BLYP predicts that Bi substituting for Sb in Sc2AsSb [P63/mmc] (1 in 8) (remark: doubtful) has a DOS near EF (about ±0.4 eV) of 0.271 states/eV per atom.
DFT-PBEsol gives neutral H in an interstitial position in UBC [Cmcm, orthorhombic] (24 atoms/cell) a DOS near EF (about ±0.4 eV) of 1.104 states/eV per atom.
DFT-PBEsol predicts that Zn replacing Ni in Mg₄NiCu₂ [R3̄m, rhombohedral] (1/4 substitution) has a DOS near EF (about ±0.4 eV) of 0.356 states/eV per atom.
HSE03 gives Li replacing Au in YAuSi [P31m, trigonal] (1/9 substitution) a DOS near EF (about ±0.4 eV) of 0.150 states/eV per atom.
DFT (r2SCAN) gives BaCuO₂ [P3₁21, trigonal] a DOS near EF (about ±0.4 eV) of 0.518 states/eV per atom.
DFT (r2SCAN) predicts that Au replacing Pd (site 1 of 3) in Sr₂Pd₄ZnP₃ [C222, orthorhombic] (1/12 substitution) has a DOS near EF (about ±0.4 eV) of 0.434 states/eV per atom.
DFT (LDA) predicts that Hf₂RhAl₃ [R3̄m, rhombohedral] has a DOS near EF (about ±0.4 eV) of 0.779 states/eV per atom.
N12 gives a neutral Y vacancy in BaYCuNiO5 [P4mm] (36-atom cell) a DOS near EF (about ±0.4 eV) of 0.449 states/eV per atom.
optB86b-vdW gives a neutral Zr-on-Se antisite (4-fold site) in ScZr4Se8 [R-3m] (26-atom cell) a DOS near EF (about ±0.4 eV) of 0.512 states/eV per atom.
vdW-DF-cx predicts that neutral O in an interstitial position in Zr₄C₂SbAs [P6̄m2, hexagonal] (32 atoms/cell) has a DOS near EF (about ±0.4 eV) of 0.409 states/eV per atom.
hybrid DFT (HSE06) predicts that Ge replacing Ga in TiCoPdGa [I4̄m2, tetragonal] (1/8 substitution) has a DOS near EF (about ±0.4 eV) of 0.445 states/eV per atom.
OFR2 predicts that S replacing C in Hf₂TlC MAX phase (25% S doping) has a DOS near EF (about ±0.4 eV) of 0.367 states/eV per atom.
DFT (r2SCAN) predicts that neutral antisite Rh on the Ag sublattice in Ag₂RhCl₆ [R3̄, rhombohedral] (36 atoms/cell) has a DOS near EF (about ±0.4 eV) of 0.603 states/eV per atom.
DFT-PBEsol predicts that Mg₄CuIn [C2/c, monoclinic] has a DOS near EF (about ±0.4 eV) of 0.367 states/eV per atom.
DFT (r2SCAN) gives neutral antisite Ge on the Ga sublattice (5-fold site) in Ba₂Zn₄Ga₃Ge [C222, orthorhombic] (30 atoms/cell) a DOS near EF (about ±0.4 eV) of 0.386 states/eV per atom.
optB88-vdW gives Hf substituting for Ta in TaWN2 [Cmc21] (1 in 8) a DOS near EF (about ±0.4 eV) of 0.384 states/eV per atom.
DFT (r2SCAN) gives Li replacing Zn in Ca₂Rh₃Zn [R3̄m, rhombohedral] (1/4 substitution) a DOS near EF (about ±0.4 eV) of 0.843 states/eV per atom.
HISS gives Ti₂Se₃ [P2₁/m, monoclinic] (remark: doubtful: the average over energy may be far from the value at the Fermi level itself, and can even change the other way) a DOS near EF (about ±0.4 eV) of 0.117 states/eV per atom.
DFT-PBEsol gives a neutral In vacancy defect (site 2 of 4) in ZnIn₅Te₈ [C2, monoclinic] (28 atoms/cell) a DOS near EF (about ±0.4 eV) of 0.260 states/eV per atom.
DFT-PBEsol gives a neutral C interstitial in Ag2CuAl [P2/m] (32-atom cell) a DOS near EF (about ±0.4 eV) of 0.274 states/eV per atom.
SCAN predicts that beta-Cr₂N has a DOS near EF (about ±0.4 eV) of 1.027 states/eV per atom.
DFT (r2SCAN) gives V4SiSe8 [F-43m] a DOS near EF (about ±0.4 eV) of 0.365 states/eV per atom, a spin polarisation near the Fermi level of -41.33 % and a largest on-site spin moment of 1.063 μ_B.
hybrid DFT (HSE06) gives neutral antisite Al on the Y sublattice (next to 16 Al) in Y₂CuAl₇ [P4mm, tetragonal] (30 atoms/cell) a DOS near EF (about ±0.4 eV) of 0.287 states/eV per atom.
DFT (r2SCAN) predicts that neutral interstitial Pt in Zr₆PtGe₂ [P31m, trigonal] (27 atoms/cell) has a DOS near EF (about ±0.4 eV) of 0.807 states/eV per atom.
DFT (r2SCAN) predicts that a neutral Ni vacancy (site 4 of 4) in Hf2Ni9Al [P4/mmm] (48-atom cell) has a DOS near EF (about ±0.4 eV) of 0.646 states/eV per atom.
r2SCAN+SOC gives P replacing As in Sc₈As₃SeS₄ [R3̄m, rhombohedral] (1/6 substitution) a DOS near EF (about ±0.4 eV) of 0.414 states/eV per atom.
r2SCAN+SOC predicts that Mg replacing Sc (next to 2 As, 3 P and 1 Sb) in Sc₆P₃As₂Sb [P1̄, triclinic] (1/18 substitution) has a DOS near EF (about ±0.4 eV) of 0.166 states/eV per atom.
DFT (LDA) gives NbPtS₂Se₂ [Cm, monoclinic] a DOS near EF (about ±0.4 eV) of 0.494 states/eV per atom.
BLYP+U gives GdPd₂SiGe [Cmcm, orthorhombic] a DOS near EF (about ±0.4 eV) of 0.505 states/eV per atom, a spin polarisation near the Fermi level of -4.99 % and a largest on-site spin moment of 6.907 μ_B.
DFT-PBEsol predicts that Sb replacing As in Sc₄GeAsTe₂ [P2/m, monoclinic] (1/4 substitution) has a DOS near EF (about ±0.4 eV) of 0.344 states/eV per atom.
DFT (LDA) predicts that C replacing O (next to 2 Ga and 1 Ir) in IrGaO₄ [I4₁md, tetragonal] (12.5% C doping) has a DOS near EF (about ±0.4 eV) of 0.371 states/eV per atom.
GAM predicts that L12 TiPt₃ has a DOS near EF (about ±0.4 eV) of 0.917 states/eV per atom.